{"compound": "α-cristobalite SiO2(101) surface with a single-silanol density of 4.9 nm⁻²", "system": "reaction O-VOCl2* + NH3 → O-VOCl(NH2)* + HCl (co-reactant's ligand exchange; following O-H* + VOCl3 → O-VOCl2* + HCl; the grafted V is bonded to one O of the surface), 1.63 nm² cell", "method": "HSE06-D3(BJ)//r2SCAN+rVV10", "remark": "r2SCAN+rVV10 missed its lab check on barriers", "activation barrier relative to the adsorbed state [eV]": 1.13, "apparent activation energy (TS relative to the separated reactants) [eV]": 0.25, "Ea,rev (from adsorbed products) [eV]": 0.26, "Ea,overall incl. desorption (largest energy increase from any state to a later one) [eV]": 1.38}
{"compound": "ZnF2(110)", "system": "ligand transfer F* + BBr3 → Br* + BFBr2, which hands Br to a top Zn atom (originally bonded to 5 F), 1.65 nm² cell", "method": "RPBE//r2SCAN+rVV10", "remark": "r2SCAN+rVV10 missed its lab check on barriers; a higher saddle may lie on the way; a lower path may exist", "activation barrier relative to the adsorbed state [eV]": 0.29, "energy of the transition state relative to the isolated reactants [eV]": 0.11, "reverse activation barrier relative to the adsorbed products [eV]": 0.26}
{"compound": "H-terminated Ge(111) (one H per surface Ge atom)", "system": "etch step (*Ge)GeHF2 + HF(g) → *GeH + GeHF3(g) (HF breaking the last Ge-Ge back bond), 1.25 nm² cell", "method": "rev-vdW-DF2//r2SCAN+rVV10", "remark": "r2SCAN+rVV10 missed its lab check on barriers", "activation barrier relative to the adsorbed reactants [eV]": 1.74, "E(TS) − E(separated reactants) [eV]": 1.40, "Ea,rev (from adsorbed products) [eV]": 1.43}
{"compound": "hydroxylated monoclinic HfO2 (-111) with terminal and bridging OH densities of 2.3 and 2.3 nm⁻² respectively", "system": "reaction OH* + NH3 → NH2* + H2O (surface group's replacement), 1.31 nm² cell", "method": "rev-vdW-DF2//r2SCAN+rVV10", "remark": "not checked against measurements; no saddle was found; the barrier may be largely the molecule's release from another site", "energy barrier relative to the adsorbed reactants [eV]": 2.10}
{"compound": "otherwise hydrogen-covered germanium (001)-(2×1) surface", "system": "reaction SnH4(g) → SnH3* + H* (dissociative adsorption; SnH3 goes to the Sn atom and H to the Ge atom) at the two atoms of one dimer (bare Ge and bare Sn), 2.56 nm² cell", "method": "RPBE//r2SCAN+rVV10", "remark": "r2SCAN+rVV10 missed its lab check on barriers; the saddle covers only part of the step", "activation barrier relative to the adsorbed state [eV]": 0.18, "apparent activation energy (TS relative to the separated reactants) [eV]": 0.24}
{"compound": "hydroxylated β-Ga2O3(010), with 5.8 terminal OH and 5.8 bridging OH per nm²", "system": "reaction O-GaEt2* + N2O → O-GaEt(OEt)* + N2 (oxidant's insertion; following O-H* + GaEt3 → O-GaEt2* + C2H6; the grafted Ga is bonded to one O and one OH of the surface), 1.37 nm² cell", "method": "r2SCAN+rVV10", "remark": "not checked against measurements", "activation barrier relative to the adsorbed state [eV]": 2.07, "apparent activation energy (TS relative to the separated reactants) [eV]": 1.64, "Ea,rev (from adsorbed products) [eV]": 5.07, "Ea,overall incl. desorption (largest energy increase from any state to a later one) [eV]": 2.07}
{"compound": "Si(100)-(2×1), with one Cl on each dimer atom", "system": "etch step (*Si)2(*SiCl)Si• + PF5(g) → (*Si)2(*SiCl)SiF + PF4(g) (the dangling bond taking F from PF5), 1.18 nm² cell", "method": "r2SCAN+rVV10", "remark": "this method missed its lab check on barriers; semilocal DFT tends to lower or remove radicals' barriers", "activation barrier relative to the adsorbed reactants [eV]": 0.86, "E(TS) − E(separated reactants) [eV]": 0.63, "Ea,rev (from adsorbed products) [eV]": 1.08, "effective activation energy Ea,eff (largest rise from any state to any subsequent state, desorption included) [eV]": 0.86}
{"compound": "amorphous InGaZnO4 with 6.9 × 10¹⁴ OH groups/cm²", "system": "reaction OH* + HCOOH → O2CH* + H2O (surface group's replacement), 1.16 nm² cell", "method": "r2SCAN+rVV10", "remark": "not checked against measurements; no saddle was found; one patch of a glass that a learned potential made; the barrier from the intact adsorbed state is unknown", "energy barrier from the path's initial state [eV]": 0.00, "overall ΔE‡ including the desorption step (greatest rise from any state to any that follows it) [eV]": 0.82}
{"compound": "clean GaN(10-10)", "system": "reaction C3H8(g) → CH(CH3)2* + H* (dissociative adsorption; CH(CH3)2 goes to the Ga atom and H to the N atom) at two top atoms that face each other across a trough (bare Ga and bare N), 1.32 nm² cell", "method": "HSE06-D3(BJ)//r2SCAN+rVV10", "remark": "r2SCAN+rVV10 missed its lab check on barriers", "activation barrier relative to the adsorbed state [eV]": 0.83, "apparent activation energy (TS relative to the separated reactants) [eV]": 0.28, "barrier for the reverse reaction [eV]": 1.47, "maximum uphill energy along the reaction pathway, from any state to any later one [eV]": 0.83}
{"compound": "ScF3(100) (5-fold-coordinated site)", "system": "ligand transfer F* + Al(C2H5)3 → C2H5* + AlF(C2H5)2, which hands C2H5 to a top Sc atom (originally bonded to 5 F), 1.62 nm² cell", "method": "rev-vdW-DF2//r2SCAN+rVV10", "remark": "r2SCAN+rVV10 missed its lab check on barriers; no saddle was found; the product has a lower form", "activation barrier relative to the adsorbed state [eV]": 2.89}
{"compound": "adsorbate-free Ta(110)", "system": "reaction SiH2Cl* → SiH2* + Cl* (further dissociation; following SiH2Cl2 → SiH2Cl* + Cl*; the grafted Si is bonded to three Ta of the surface), 1.23 nm² cell", "method": "r2SCAN+rVV10", "remark": "not checked against measurements; its electronic state is in doubt", "activation barrier [eV]": 0.42}
{"compound": "hydroxylated α-Al2O3(0001), with 5.1 terminal OH and 5.1 bridging OH per nm²", "system": "reaction O-H* + WF6 → O-WF5* + HF (first ligand exchange), 1.37 nm² cell", "method": "rev-vdW-DF2//r2SCAN+rVV10", "remark": "r2SCAN+rVV10 missed its lab check on barriers; a lower path may exist", "energy barrier relative to the adsorbed reactants [eV]": 0.77, "ΔE‡ relative to separated reactants [eV]": -0.03, "activation barrier for the reverse reaction, starting from the adsorbed products [eV]": 1.45, "overall ΔE‡ including the desorption step (greatest rise from any state to any that follows it) [eV]": 0.94}
{"compound": "(2×1)-reconstructed Si(001) slab with the remaining surface sites capped by Cl atoms", "system": "reaction F* + H* → HF(g) (recombinative desorption) at the two atoms of one dimer (Si-F and Ge-H), 2.36 nm² cell", "method": "r2SCAN+rVV10", "remark": "this method missed its lab check on barriers", "activation energy [eV]": 2.48, "activation barrier for the reverse reaction, starting from the adsorbed products [eV]": 0.05, "overall ΔE‡ including the desorption step (greatest rise from any state to any that follows it) [eV]": 2.84}
{"compound": "otherwise H-covered 3C-SiC(001)-2×1", "system": "reaction NH3(g) → NH2* + H* (dissociative adsorption) at the two atoms of one dimer (bare Si and bare Si), 1.52 nm² cell", "method": "HSE06-D3(BJ)//r2SCAN+rVV10", "remark": "r2SCAN+rVV10 missed its lab check on barriers", "activation barrier relative to the adsorbed state [eV]": 0.87, "apparent activation energy (TS relative to the separated reactants) [eV]": -1.01, "barrier for the reverse reaction [eV]": 2.55}
{"compound": "β-Si3N4(10-10) with 4.5 × 10¹⁴ NH2/cm² and 4.5 × 10¹⁴ NH/cm²", "system": "etch step (*N)3SiF + HF(g) + NH3(g) → (*N)2SiF2 + *NH + NH3(g) (HF breaking the Si-N back bond, with NH3 as the proton's relay), 1.32 nm² cell", "method": "r2SCAN+rVV10", "remark": "this method missed its lab check on barriers", "activation barrier relative to the adsorbed reactants [eV]": 1.19, "E(TS) − E(separated reactants) [eV]": -0.30, "Ea,rev (from adsorbed products) [eV]": 0.56}
{"compound": "Na2Si2O5 in non-crystalline form", "system": "reaction Na-O + NH3 → Na-NH2 + H-O of one molecule with one Na-O bond, at one 2.2 Å bond picked for a low transition state and for a low product, with the attacked Na bonded to 3 O, and the leaving O to 1 Si and 2 Na at angles of 87° and 145° to the bond", "method": "rev-vdW-DF2 on r2SCAN+rVV10 geometries", "remark": "barely checked against measurements; a learned potential made the glass; other bonds change too; probably about 0.2 eV too low, to judge by coupled cluster on molecules; the search is unsure in glasses with a metal", "activation energy relative to the molecule's lowest-energy state next to the bond [eV]": 1.06}
{"compound": "TaN(0001) (θ phase), NH-terminated with every next-layer N site filled by NH", "system": "reaction N-TaCl4* + H → N-TaCl3* + HCl (ligand's removal by a hydrogen atom; following N-H* + TaCl5 → N-TaCl4* + HCl; the grafted Ta is bonded to one N of the surface), 0.89 nm² cell", "method": "RPBE//r2SCAN+rVV10", "remark": "not checked against measurements; its electronic state is in doubt", "activation barrier relative to the adsorbed state [eV]": 0.08, "apparent activation energy (TS relative to the separated reactants) [eV]": 0.16}
{"compound": "fluorinated (10-10) facet of wurtzite-phase ZnO carrying 11.9 F per square nanometre", "system": "ligand transfer F* + Sn(CH3)4 → CH3* + SnF(CH3)3, which hands CH3 to a top Zn atom (originally bonded to 4 F and 1 O), 1.34 nm² cell", "method": "HSE06-D3(BJ)//r2SCAN+rVV10", "remark": "r2SCAN+rVV10 missed its lab check on barriers; the surface is metastable, as it has a lower form", "activation barrier relative to the adsorbed state [eV]": 0.94, "energy of the transition state relative to the isolated reactants [eV]": 0.39, "reverse activation barrier relative to the adsorbed products [eV]": 0.81}
{"compound": "otherwise clean InP(110)", "system": "reaction CH3* + H* → CH4(g) (recombinative desorption) at two bonded surface atoms (In-CH3 and P-H), 1.47 nm² cell", "method": "ωB97M-V//r2SCAN+rVV10", "remark": "r2SCAN+rVV10 missed its lab check on barriers; a higher saddle may lie on the way", "activation barrier [eV]": 2.06, "Ea,rev (from adsorbed products) [eV]": 2.31}
{"compound": "bare hexagonal La2O3(0001)", "system": "etch step HBr(g) → Br (on 2 La) + H (on 1 O), with the surface's La-O formed (HBr splitting its H-Br bond, starting over La and O), 1.20 nm² cell", "method": "r2SCAN+rVV10", "remark": "not checked against measurements; no saddle was found; the barrier from the intact adsorbed state is unknown", "forward activation energy, relative to the initial state (IS) [eV]": 0.00}
{"compound": "otherwise clean InN(11-20)", "system": "reaction H2(g) + C2H5* → H* + C2H6(g) (exchange with a surface group; the molecule's H atom bonds to the surface group's C atom, and the rest of the molecule stays on the surface) at a surface In atom, a neighbouring N bears H, 1.40 nm² cell", "method": "r2SCAN+rVV10", "remark": "not checked against measurements", "activation barrier relative to the adsorbed state [eV]": 1.42, "apparent activation energy (TS relative to the separated reactants) [eV]": 1.28, "Ea,rev (from adsorbed products) [eV]": 1.88, "Ea,overall incl. desorption (largest energy increase from any state to a later one) [eV]": 1.42}
{"compound": "Y2Si2O7 in non-crystalline form", "system": "reaction Si-O + HF → Si-F + H-O of one molecule with one Si-O bond, mean over 2 typical bonds", "method": "r2SCAN on r2SCAN+rVV10 geometries", "remark": "barely checked against measurements; a learned potential made the glass; probably about 0.2 eV too low, to judge by coupled cluster on molecules; the search is unsure in glasses with a metal; many such bonds gave no path; at some sites a higher saddle may lie on the way; at some sites it includes the molecule's move from another atom, where it may react more easily; at some sites the H passes by way of another atom", "activation energy relative to the molecule's lowest-energy state next to the bond [eV]": 1.31}
{"compound": "otherwise adsorbate-free InSb(110) surface", "system": "reaction H* + H* → H2(g) (recombinative desorption) at two bonded surface atoms (In-H and Sb-H), 1.80 nm² cell", "method": "RPBE//r2SCAN+rVV10", "remark": "r2SCAN+rVV10 missed its lab check on barriers", "activation barrier [eV]": 1.02, "Ea,rev (from adsorbed products) [eV]": 1.56}
{"compound": "SnF4(001)", "system": "ligand transfer F* + TiCl4 → Cl* + TiFCl3, which hands Cl to a top Sn atom (originally bonded to 6 F; already with 2 Cl in place of as many F), 1.65 nm² cell", "method": "RPBE//r2SCAN+rVV10", "remark": "r2SCAN+rVV10 missed its lab check on barriers; a higher saddle may lie on the way; a lower path may exist", "activation barrier relative to the adsorbed state [eV]": 0.59, "energy of the transition state relative to the isolated reactants [eV]": 0.98, "reverse activation barrier relative to the adsorbed products [eV]": 0.06, "Ea,overall (largest rise from any state to a later one, incl. desorption) [eV]": 0.98}